{"compound": "the reaction SiHOC(CH3)(CHC(CH3)(O))* → SiOC(CH3)(CHC(CH3)(O))* + H* on Mo(111)", "method": "rev-vdW-DF2", "remark": "this method missed its lab check; the barrier may be far too high, as the path may not begin at the reactant's lowest pose", "activation energy (Ea) relative to the adsorbed reactant state [eV]": 0.33}
{"compound": "reaction RhCp(CO)2* → Rh(CO)2* + (Cp)* on Rh(111) precovered with 1.3 (Cp) per nm²", "system": "1.57 nm² cell", "method": "optB88-vdW//rev-vdW-DF2", "remark": "the same calculation in rev-vdW-DF2 missed its lab check on clean surfaces' barriers; it may split as it lands; DFT didn't follow the whole path", "activation energy (Ea) relative to the adsorbed reactant state [eV]": 0.52}
{"compound": "CF3C(O)O* → CF2C(O)O* + F* on Ru(0001)", "method": "optB88-vdW//rev-vdW-DF2", "remark": "the same calculation in rev-vdW-DF2 missed its lab check", "activation energy (Ea) relative to the adsorbed reactant state [eV]": 0.97}